Simulation summary

| formula | symmetry | system | method | remark | me* [mₑ] | lab value |
|---|---|---|---|---|---|---|
| wurtzite MgO | P63mc | +5.4% shear strain between [1-100] and [0001] | r²SCAN+D4 | - | 0.36 | - |
| ordered W0.5Mo0.5S0.5Te1.5 | P3m1 | -1.2% uniaxial strain along [1-100] | rVV10 | doubtful: the gap is so narrow that the bands may be inverted | 0.85 | - |
| stolzite (PbWO4) | - | at 6 GPa | mBJ | - | 1.36 | - |
| Ag3SnP7 | P21/m | - | r²SCAN | - | 0.36 | - |
| PbO | - | freestanding sheet, on the lattice of SnO | LDA | doubtful: it relaxed to a cell whose proportions differ from the given one's by over 8% | 0.31 | - |
| AlIn3P4 | P-43m | +2% uniaxial strain along [110] | optB88-vdW | - | 0.10 | - |
| RbO3Br | R3m | on the lattice of CsO3Br | GGA-PBEsol | - | 0.88 | - |
| PbCdSe2 | R-3m | - | GGA-PBEsol | doubtful: the gap is so narrow that the bands may be inverted | 0.19 | - |
| Ti3GeO8 | P3m1 | +2% biaxial strain in the (11-20) plane | GGA-PBEsol | - | 1.35 | - |
| Cu2MnGeS4 | Pmn21 | - | GGA-PBE | doubtful: the gap is so narrow that the bands may be inverted | 1.40 | - |
| ZrSnS3Se | P3m1 | +1.5% uniaxial strain along [1-100] | PBE+D3(BJ) | doubtful | 0.46 | - |
| α-Si3N4 | P31c | +1% biaxial strain in the (0001) plane, other dimensions held | GFN1-xTB (tight binding) | - | 0.83 | Si3N4 (amorphous): electron mass 0.5 m_e (film, approximate value) |
| HfSiN2O | Cc | - | GGA-PBE | - | 0.83 | - |
| ZnIn2Se4 | Ama2 | - | GGA-PBEsol | - | 0.09 | - |
| AlBN2 | P3m1 | -1% uniaxial strain along [11-20] | GGA-PBEsol | - | 0.49 | - |
| ordered Hf0.5Zr0.5NBr | - | freestanding sheet | r²SCAN | - | 0.56 | - |